1. loss of one F atom from adsorbed SiF2I to the Co/Si-terminated CoSi2(110) surface, leaving SiFI* and F*: harmonic transition-state theory on RPBE//rev-vdW-DF2 log10(k_f/s⁻¹) at 200 °C 3.2, log10(k_f/s⁻¹) at 300 °C 4.9, log10(k_f/s⁻¹) at 400 °C 6.1, log₁₀(k_−1/s⁻¹), reverse step, per site with θ = 1 for each reacting adsorbate, T = 300 °C 9.5
2. interstitial hydrogen in amorphous InGaZnO4 quenched at 270 K/ps, defect charge +1, hydroxyl bridging Ga and Zn via its O, with bonds of 1.85 and 2.00 Å respectively, H to next O 2.35 Å: DFT-r2SCAN (remark: a learned potential made the glass; this method's wavenumbers just missed their lab check) harmonic O–H stretch wavenumber 3621 1/cm, O–H bond length 0.974 angstrom, Bader atomic charge of H 0.62 e
3. platinum interstitial in amorphous TaB2, relaxed from the largest voids, site-averaged: DFT-r2SCAN (remark: a learned potential made the glass) q_Bader(Pt) at the lowest-barrier saddle point -0.90 e, Bader volume of Pt at the transition state of the easiest hop 17.8 Å³, on-site magnetic moment of platinum at the saddle point of the lowest-activation-energy hop 0 μB, nearest-neighbour distance of Pt at the saddle point of the lowest-barrier hop 2.05 angstrom
4. TiAlN2 (I41/amd), Fe migration by the interstitial mechanism, an ordered alloy: RPBE on r2SCAN geometries (remark: not checked against measurements) migration energy along [100] 0.89 eV, migration barrier in all three dimensions 1.12 eV, solution energy at the highest saddle point, relative to bulk Fe 7.32 eV